Computed values

| formula | symmetry | case | method | remark | result |
|---|---|---|---|---|---|
| cubic nickel disilicide | #225 | interstitial Co (Co$_\text{i}$) diffusion | RPBE on r²SCAN geometries | not checked against measurements | migration energy for three-dimensional diffusion 2.57 eV; solution energy at the highest saddle point, relative to bulk Co 2.77 eV; true interstitial energy above the ground-state configuration on a host lattice site 0.46 eV; direct interstitial hopping barrier (no intermediate substitutional configuration) 5.13 eV |
| C-doped BAs (F-43m, 3.12% of As sites substituted, 1.1×10²¹ cm⁻³) | - | periodic dopants in the neutral charge state, lattice vectors of the r2SCAN-relaxed undoped host, spin-orbit effects omitted | HSE06 on r²SCAN geometries | not checked against measurements | energy shift of the top of the valence band on doping, with the cores of the host atoms lined up 0.112 eV; spectral weight retained by the valence band edge 98 %; C share of the VB edge 1.8 %; shift of the conduction band minimum on doping, referenced to the host atomic cores 0.074 eV; fraction of spectral weight preserved at the conduction band edge 99 %; C character of the CBM 0.2 % |
| indium zinc oxide (amorphous, 2 In per 1 Zn) | - | In atom (bonded to 5 O; 3.47 Å from the defect) at two interstitial H from a split H2 (charge 0; as one H on metal and a hydroxyl; the metals nearest to either H are Zn at 1.6 Å, Zn at 1.7 Å, In at 2.6 Å, Zn at 2.6 Å and In at 2.6 Å) | r²SCAN | such values missed their lab check, which had only other elements; a learned potential made the glass | ¹¹⁵In NQCC (C_Q) -104 MHz; quadrupolar asymmetry 0.88 |
| N-doped m-Hf$_{0.5}$Zr$_{0.5}$O$_2$ (P21/c), 3.12% of anion sites substituted, with 1.56% compensating O vacancies | - | in-plane lattice fixed to the polar phase's (111) plane at -2% biaxial strain, most stable orientation of this phase, one Hf$_{16}$Zr$_{16}$O$_{61}$N$_2$ special quasirandom structure | r²SCAN+rVV10 | not checked against measurements; the monoclinic phase is strongly distorted | smallest pseudocubic lattice constant 5.053 angstrom; intermediate pseudocubic lattice parameter 5.157 angstrom; largest pseudocubic lattice parameter 5.344 angstrom |